Sr2CaSi6 (P6/mmm) / DFT-r2SCAN / wavelength at the reflectance minimum 480 nm / reflectivity at the dip wavelength 20 %